Simulation summary

formula; space group; case; functional; remark; result; experiment
As2O3; Fdd2; -; GLLB-SC; doubtful; CBM effective mass 1.35 mₑ; -
Si2GeN4; P1; +1% uniaxial strain along [010]; r2SCAN; -; "lowest zone-center optical phonon frequency (negative if imaginary) 152.8 cm⁻¹; ε∞ (isotropic average) 4.265; directionally averaged long-wavelength refractive index 2.065"; -
RbPbI2Br; P4/mmm; pressure: 3 GPa; PBE0@PBE; -; calculated band gap 2.18 eV; -
VZrS2Se2; -; sheet; LDA; -; work function 5.77 eV; -
TiSiO4; F-43m; -; PBE; -; "lowest zone-center optical phonon frequency (negative if imaginary) 22.91 cm⁻¹; ε∞ (isotropic average) 2.600; directionally averaged long-wavelength refractive index 1.612; linear birefringence (e-ray index minus o-ray index) 0.000"; -
WMoTe4; -; freestanding sheet, both in-plane lattice constants changed by +0.8%; PET-OMat-S (machine-learned potential); -; "strain energy per atom 1.558 meV atom⁻¹; avg. in-plane σ2D (tension > 0) 0.838 N/m"; -
trigonal Te; -; -; PBE+D3(BJ); -; B0 37 GPa; bulk modulus = 23 GPa (298 K)
Sr2SnTiO6; Pmm2; -; r2SCAN; -; "volumetric mass density 5.692 g cm⁻³; avg. NN distance rNN 2.107 Å; lattice parameter a 3.997 Å; b-axis lattice constant 7.957 Å; unit cell dimension c 4.016 Å; average Sn-site bond length (6 nearest neighbors) 2.021 Å"; -
WMoS4; Pm; +1% (001) biaxial strain, out-of-plane dimension fixed; LDA; -; directional harmonic mean hole mass ⟨1/mh*⟩⁻¹ 0.625 mₑ; -
Ba3Zr2SnO9; P4/mmm; -; MACE-MPA-0+D3(BJ) (machine-learned potential); -; lowest zone-center optical phonon frequency (negative if imaginary) 69.22 cm⁻¹; -
Si11C; Pm; (001) plane strained biaxially by +1%; PBE; -; "D(E) averaged from about 0.4 eV below to about 0.4 eV above EF 0.065 states/eV per atom; strain energy per atom 2.365 meV atom⁻¹; average in-plane stress (σxx + σyy)/2 (tensile > 0) 2.071 GPa"; -
Ti2Ru4PtAl3; R3m; -; PET-OMat-S (machine-learned potential); -; "C44 113.7 GPa; VRH Poisson's ratio 0.276; polycrystalline longitudinal elastic wave velocity vl 6.168 km s⁻¹; transverse wave speed cT in a polycrystalline solid 3.432 km s⁻¹; elastic Debye temperature θD 470.9 K"; -
Cd3F2Br2Cl2; Fmmm; +1% uniaxial deformation along [001], cell otherwise fixed; PBE; -; "strain energy per atom 0.210 meV atom⁻¹; σ (uniaxial, tension positive) 0.387 GPa"; -
YLuSc2O6; P-6m2; -; PBE; -; E_f -3.57 eV atom⁻¹; -
CdHgZnSe3; P3m1; -; PET-MAD-S 1.6 (machine-learned potential); -; "G_Hill 17.70 GPa; Hill-averaged Young's modulus 47.58 GPa; C11 76.01 GPa; C12 37.26 GPa; C13 34.90 GPa; C33 92.82 GPa"; -
Lu2Bi2AsCl; P3m1; -; r2SCAN+D3(BJ); -; "lattice parameter a 3.858 Å; unit cell dimension c 26.19 Å; volumetric mass density 8.639 g cm⁻³; avg. NN distance rNN 2.929 Å; shortest center-to-vertex distance in the Bi coordination polyhedron 2.824 Å; d_max from Bi to its first coordination shell 3.858 Å"; -